Computed values

According to r2SCAN, interstitial F in loosely packed, low-density amorphous InGaZnO4 (5.24 g/cm³) (charge -1, as a fluoride ion, with F bonded to Zn at 2.04 Å, In at 2.20 Å) (remark: a learned potential made the glass) has a highest defect-mode frequency in the harmonic, fixed-host approximation of 337 cm-1 and a Bader charge on that F atom of -0.80 e.